Simulation summary

When the uncharged aqueous species [Ru(CH₂N₅)₂(H₂O)₄] (octahedral, singlet, ligand bound by 2 ring N; ligand, in any protonation state: 5-aminotetrazolate) is calculated with ωB97M-V/SMD//B3LYP-D4 with no outer waters, the lowest Wiberg bond order from Ru to the ligand's ring N is 0.47, the highest Wiberg bond order from Ru to the ligand's ring N is 0.50, the min. Ru–O(aqua) Wiberg bond order (WBO) is 0.23 and the maximum Ru–OH₂ Wiberg bond index is 0.30.